Calculations on a neutral vacant Zn site in BaO<sub>2</sub>Zn in No. 63 (32-atom cell) with r²SCAN yield a total spin magnetic moment of the cell of 2 Bohr magnetons and a largest single-site spin moment (m<sub>max</sub>) of 0.263 Bohr magnetons.
Calculations on Cu substituting for Co (site 2 of 2) in Co3NiAl4 in P4/mmm (1 in 12) with PBEsol (remark: doubtful) yield a total spin magnetic moment of the cell of 0.657 Bohr magnetons.